Simulation summary

La2Ir2Al in C2/c; r2SCAN meta-GGA; density of states at the Fermi energy including spin-orbit interaction: 0.37 per eV per atom; cohesion energy calculated with SO coupling: 5.68 eV per atom
Sr2Cu3AgSn4 in P-4m2; r2SCAN meta-GGA; density of states at the Fermi energy including spin-orbit interaction: 0.38 per eV per atom